With PET-OMat-S (machine-learned potential), we obtain for CuInSe₂ in C2/m a bulk modulus of 56 GPa. As measured, CuInSe2 (chalcopyrite, I-42d) has a bulk modulus of 53.6 GPa.
Calculations on RbCrVCl₆ in P-31c (+0.5% (0001) biaxial strain) with r2SCANh yield a calculated band gap of 1.6 eV.